1. RbTlCuAuI4 (C2), +1% uniaxial strain along [100]: HSE12s (remark: doubtful: the k-points may have missed a band edge, or a crossing of bands) calculated band gap 3.81 eV
2. LiNbO3-type ZnSnO3 (R3c, no. 161): LDA calculated smallest direct gap 1.379 eV [experimental value: band gap 3.4 eV]
3. LaNb2Al4 (I4/mmm, no. 139): r2SCAN lattice constant a 7.044 Å, lattice constant c 5.476 Å, density 5.289 g/cm³, mean distance to the nearest neighbour 2.766 Å
4. AgHgSc2Au4Si4 (Imm2): r2SCAN+SOC energy of formation -0.36 eV per atom
5. Ta5V (P-3m1): MS-PBEl (remark: doubtful) density of states within about 0.2 eV of the Fermi level 1.343 states/eV per atom
6. In2SnBr2I2 (C2/m, no. 12): r2SCAN elastic Debye temperature 107.0 K
7. LaScS2 (P4/mmm, no. 123): PBEsol density of states within about 0.2 eV of the Fermi level 0.635 states/eV per atom, mean Fermi velocity 5.678 10⁵ m/s, shear modulus (Hill average) 39.50 GPa, Young's modulus (Hill average) 103.8 GPa, elastic constant C11 143.8 GPa, elastic constant C12 108.6 GPa
8. Ag2CdGeTe4 (I-4, no. 82): PET-MAD-S 1.6 (machine-learned potential) elastic constant C44 18.19 GPa, Poisson's ratio (Hill average) 0.363, longitudinal speed of sound in a polycrystal 3.193 km/s, transverse speed of sound in a polycrystal 1.479 km/s, elastic Debye temperature 155.6 K
9. In2AlAs3 (C2221): PBEsol lowest optical phonon at the zone centre (negative if imaginary) 48.67 cm⁻¹, mean lattice thermal conductivity at 300 K 12.04 W/(m K), mean lattice thermal conductivity at 300 K with a single isotope of each element 12.06 W/(m K)
10. ZnHg3S4 (R3m): rSCAN (remark: doubtful: the gap is so narrow that the bands may be inverted) mean electron mass 0.03 electron masses
11. HfZrBi (I4/mmm, no. 139): PBEsol volume 23.0 Å³ per atom
12. Sr2ScO3Cl (P4/nmm, no. 129), +3% strain applied along the [110] axis: PBEsol volume 16.7 Å³ per atom
13. chalcopyrite MgGeP2, ε_biax = +2% in the (100) plane: HSE06 lattice constant c 10.83 Å, density 2.936 g/cm³, mean distance to the nearest neighbour 2.396 Å, shortest distance from P to its first shell of neighbours 2.341 Å, longest distance from P to its first shell of neighbours 2.559 Å, strain normal to the (100) plane -1.986 % [experimental value: unstrained MgGeP2 (sphalerite, F-43m): density 2.92 g/cm³ (298 K, X-ray)]
14. Li2TiO3 (Cmmm, no. 65), in the Li2ZrO3 lattice: HSE06 calculated smallest direct gap 3.736 eV
15. InFeB2O6 (R-3, no. 148): TASK (remark: not the ground state) net moment 0.50 μB per atom
16. HgZn3Se2Te2 (P3m1, no. 156): SevenNet-0+D3(BJ) (machine-learned potential) volume 26.9 Å³ per atom
17. InGa2Ge (R-3m, no. 166): r2SCAN resistivity times mean free path, ρλ (in the basal plane) 6.155 10⁻¹⁶ Ω m², resistivity times mean free path, ρλ (along c) 7.633 10⁻¹⁶ Ω m²
18. Lu2Tl2SSe3 (P3m1, no. 156): vdW-DF calculated band gap 1.07 eV
19. Zn7Se4S2Te (Cm, no. 8): r2SCAN+D3(BJ)-ATM energy of formation -0.83 eV per atom
20. Ru4RhAl (P-6m2, no. 187): PBEsol bulk modulus 285 GPa
21. CdNiOS (P4/nmm, no. 129): WC density of states within about 0.2 eV of the Fermi level 0.489 states/eV per atom
22. HfWSe2Te2 (P-6m2, no. 187): r2SCAN+rVV10 (remark: without LO-TO splitting) top optical phonon 278 cm⁻¹
23. Ti2ZnSn (I4/mmm, no. 139): PBEsol energy of formation -0.35 eV per atom
24. Ca2AuN (R3m, no. 160): mBEEF calculated band gap 0.87 eV
25. CaP2 (P21/m, no. 11): PET-OMAD-S (machine-learned potential) volume 19.3 Å³ per atom
26. InGaO3 II, -2.25% strain applied along the [11-20] axis: DD-r2SCANH calculated smallest direct gap 4.660 eV [experimental value: unstrained InGaO3 (β-Ga2O3 type, C2/m): band gap 3.3 eV (approximate)]
27. FeCo2NiN (P4/mmm, no. 123): TM energy of formation -0.01 eV per atom
28. CaMn2Si2N (I4/mmm, no. 139): MACE-MPA-0 (machine-learned potential) (remark: not the ground state) lowest optical phonon at the zone centre (negative if imaginary) 132.3 cm⁻¹
29. Ag2CdGeS2TeSe (P1): HSE06 volume 26.1 Å³ per atom
30. Ag4Zn2Si2Se3S5 (P1, no. 1): r2SCAN mean electron mass 0.19 electron masses
31. Ag4Cu4Bi3Sb (P-43m, no. 215): HISS calculated band gap 0.00 eV
32. Ca3Cd2Sb4 (C2/m, no. 12): GAM volume 29.4 Å³ per atom